First-principles data

According to r²SCAN, Mg2Cd3HgTe6 in C2 has an avg. distance from Hg to its 4 NNs of 2.850 Å and an avg. distance from Cd to its 4 NNs of 2.840 Å.